First-principles data

Within LDA, Nb3V4Sn2(11-20) surface (space group P-3m1) (4.5 Å thick film) is found to have a mean density of states in a window of roughly ±0.2 eV centred on EF of 1.242 states/eV per atom.

RbK2Ag3C6 (space group C2/m) was studied in PBEsol, where its me* equals 0.58 m_0.

Cd substituting for In in Cu2In (space group Fd-3m) (1 in 8) was studied in r2SCAN (remark: doubtful), where its substitution energy equals 0.24 eV.

Within MACE-MPA-0 (machine-learned potential), Mn3Fe8Si5 (space group Pm-3m) is found to have a bulk modulus K of 191 GPa.

Sn substituting for Al (7-fold site) in SrCu2Al3 (space group Cmcm) (1 in 12) was studied in r2SCAN, where its substitution energy equals 0.29 eV.

Within HSE06, MgLaY(100) surface (space group I4mm) (5.6 Å thick film) is found to have a vacuum work function of 2.87 eV.

A neutral Sn monovacancy in CrSnO2 (space group R-3m) (28-atom supercell, referenced to the pure elements) was studied in SCAN (remark: doubtful: it includes the strain energy of another functional's geometry), where its formation energy equals 0.31 eV.

Within PET-OMat-S (machine-learned potential), MnCoPt2Ni2(001) surface (space group P2/m) (6.3 Å thick film) is found to have a surface energy of 1.41 J/m^2.